Calculated properties

Task: estimate the HSE06 on r2SCAN geometries result for an O atom (neighbours Zn at 1.92 Å (which has 3 O), Zn at 1.98 Å (4 O), In at 2.11 Å (5 O), In at 2.57 Å (5 O); 2.47 Å from the defect) at interstitial H (charge -1; as H on metal; nearest metals In at 1.7 Å, Zn at 1.8 Å, In at 2.1 Å, In at 3.3 Å and In at 3.4 Å) in amorphous oxide of In and Zn in the atomic ratio 2:1 (remark: such values missed their lab check; a learned potential made the glass; usually not the lowest form at this charge).
Answer: quadrupole coupling C_Q of ¹⁷O 4.10 MHz and field-gradient asymmetry η 0.42

Task: estimate the RPBE ΔSCF on r2SCAN+rVV10 geometries result for a C atom (bonded to 3 H and C; one of 2 alike) of intact adsorbed iPrOH on uncovered (111) face of aluminum (adsorbate coverage of 0.91 per nm²) (remark: not checked against measurements; the hole is probably overscreened in this small cell; a charge-transfer final state, so the main line may lie higher).
Answer: core-level C 1s binding-energy shift (relative to C bonded to 3 H and C in gaseous iPrOH, a mean over 2 such atoms, after adding the adsorbate-free surface's work function) -0.49 eV

Task: estimate the r2SCAN+rVV10//rev-vdW-DF2 result for CH3CHCH(ads) → CH3CCH(ads) + H(ads) on NiSi(010) (Ni/Si termination, b < a < c) (remark: the same calculation in rev-vdW-DF2 missed its lab check).
Answer: activation barrier from the adsorbed reactant 0.72 eV

Q: What does RPBE on r2SCAN geometries give for Re_i in Ti2N (P42/mnm) (remark: not checked against measurements; a lower, disordered structure isn't counted)?
A: The solution energy (against bulk Re) is 5.87 eV.